HSE06 gives KZrSe2F (P21/m) a calculated smallest direct gap of 1.905 eV.
r2SCAN gives Rh substituting for Si in 2H-SiC (P63mc) (1 in 36) a lattice constant a of 3.085 Å, a lattice constant c of 5.053 Å, a mean distance from the doped site to its 4 nearest neighbours of 2.018 Å and a change in volume per atom of 0.731 %.
LDA+U predicts that Li4NbFe3O12 (P2) (remark: not the ground state) has a calculated widest gap near the Fermi level of 0.205 eV and a calculated gap between filled and empty levels of 0.205 eV.
r2SCAN+D3(BJ) gives Sc5Bi3O4S8 (Imm2) (remark: doubtful: the gap is so narrow that the bands may be crossed or inverted) a calculated band gap of 0.1 eV.
PBEsol predicts that TiAu2 (I4/mmm) has a net magnetic moment of 0.1 μB per atom.
HSE06 gives Sc3Pd2 (101) (P4/mmm) (t_film = 12.8 Å) a calculated band gap of 0.0 eV.
HSE06 gives Nb5Se4 (101) (I4/m) (t_film = 6.4 Å) a density of states within about 0.2 eV of the Fermi level of 0.330 states/eV per atom.
r2SCAN gives Hf4Zr2MnZn5 (Cm) a mean distance from Zr to its 14 nearest neighbours of 3.027 Å and a mean distance from Hf to its 14 nearest neighbours of 3.022 Å.
HSE06 gives a film, in (110) orientation, of MgTaPt2 (around 12 Å in thickness) a calculated band gap of 0.0 eV.
rev-vdW-DF2 gives Hf3ZrSe12 (Cm) (remark: doubtful: it includes the strain energy of another functional's geometry) a formation energy of -1.0 eV per atom.
LDA gives a Nb-on-Ti substitution (NbTi) in TiPtSi (Pnma) (1 out of 8) a calculated gap between filled and empty levels of 0.000 eV.
r2SCAN gives a Si-on-Ir substitution (SiIr) in A15 Nb3Ir (1 out of 8) a lattice constant a of 5.140 Å, a mean distance from the doped site to its 12 nearest neighbours of 2.836 Å and a change in volume per atom of -0.457 %.
optPBE-vdW gives a neutral Al vacancy (VAl) (site 1 of 4) in ScAl2N3 (P3m1) (calculated in a cell of 48 atoms) (remark: doubtful: the moment doesn't fit the electron count, so bands are partly filled on this k-mesh) a net spin moment of the cell of 1.201 μB and a largest spin moment on one atom of 0.212 μB.
HSE06 predicts that Ru substituting for Pt (site 1 of 3) in La2Pt4CuSi3 (C222) (1 in 12) has a density of states within about 0.4 eV of the Fermi level of 0.360 states/eV per atom.
r2SCAN+SOC predicts that Zr4Zn3Al (110) (P4/mmm) (t_film = 10.8 Å) has a work function of 3.9 eV.
PBEsol predicts that SrAg2Te2 (100) (I4/mmm) (t_film = 8.4 Å) has a calculated smallest direct gap of 0.304 eV.